AlTa2C (space group P6_3/mmc), vacancy-mediated migration of iron, on Al's site, paired with a vacancy of Al by optB86b-vdW on r2SCAN geometries (remark: the same calculation in r2SCAN missed its lab check; diffusion in real samples may be far faster) => activation energy of diffusion with equilibrium vacancies (against bulk Al) 3.81 eV